crystal  space group  system  theory  remark  result
orthorhombic intermetallic Mg2In5Bi  Pbam  -  LDA  -  density of states N(E) averaged over approximately E_F ± 0.4 eV 0.440 states/eV per atom
CoAuSn6  R-3  Pt substituting for Au, 1 in 4  optB88-vdW  -  density of states N(E) averaged over approximately E_F ± 0.4 eV 0.572 states/eV per atom
monoclinic Sr2N2Cl  C2/c  neutral Cl-on-N antisite defect (Cl_N), 30 atoms per supercell  r²SCAN  -  density of states N(E) averaged over approximately E_F ± 0.4 eV 0.281 states/eV per atom
monoclinic hafnium gallium nitride Hf4GaN2  P2_1/m  neutral Hf vacancy defect (Vac_Hf) (3-fold site), 28 atoms per supercell  vdW-DF2  -  density of states N(E) averaged over approximately E_F ± 0.4 eV 0.351 states/eV per atom
triclinic intermetallic Au2Cu13  P-1  -  HISS  -  density of states N(E) averaged over approximately E_F ± 0.4 eV 0.218 states/eV per atom
Nb2MoVS8  Imm2  P substituting for S (site 1 of 4), 1 in 16  HSE06+D3(BJ)  doubtful: the cells may differ in a second way, such as a distortion that only some of them made, so their differences needn't come from the stated change  density of states N(E) averaged over approximately E_F ± 0.4 eV 0.370 states/eV per atom
tetragonal Mo5B2As  I4/mcm  -  r2SCAN+SOC  -  density of states N(E) averaged over approximately E_F ± 0.4 eV 0.655 states/eV per atom
tetragonal intermetallic Pd3NiCu2  P4/mmm  neutral interstitial N (N_i), 24 atoms per supercell  vdW-DF2  -  density of states N(E) averaged over approximately E_F ± 0.4 eV 0.794 states/eV per atom; spin polarisation of the electronic states near the Fermi level -19.96 %; net spin magnetisation per cell 2.091 μ_B; largest on-site spin moment 0.683 μ_B
Mg2ScCu  P4mm  -  rSCAN  -  density of states N(E) averaged over approximately E_F ± 0.4 eV 0.551 states/eV per atom
SrPtAgGa2  Cmme  -  r²SCAN  -  density of states N(E) averaged over approximately E_F ± 0.4 eV 0.498 states/eV per atom
Sc4AsPSe2  P2/m  -  HSE06  -  density of states N(E) averaged over approximately E_F ± 0.4 eV 0.320 states/eV per atom; ΔE_mix vs. R-3m Sc2AsSe and R-3m Sc2PSe 2.187 meV per atom
hexagonal molybdenum nickel arsenide MoNiAs  P-62m  substitutional Ge on the As site (Ge_As) (3-fold site), 1 in every 9 substituted  HSE06  -  density of states N(E) averaged over approximately E_F ± 0.4 eV 0.483 states/eV per atom